When a (113̄)-oriented surface of PtNiNd₂O₆ (P2₁/c, no. 14) is calculated with r2SCAN, the surface energy σ is 1.61 J/m^2.
We ran r2SCAN+rVV10 on In₂CoCuSe₅ (P2₁/c, no. 14) and found that its density is 5.98 g/cm³, its energy relative to the most stable decomposition products is 118 meV/atom, its cohesive energy (E_coh) is 3.51 eV atom⁻¹ and its Fermi-level density of states is 0.36 per eV per atom.